Computed values

Within PBE+rVV10L, Fe8SnGeSi6 in R3, #146 (remark: doubtful: it includes the strain energy of another functional's geometry) is found to have an energy relative to the composition-weighted average of Fe4GeSi3 and Fe4SnSi3 in their R3 forms of 3.601 meV per atom.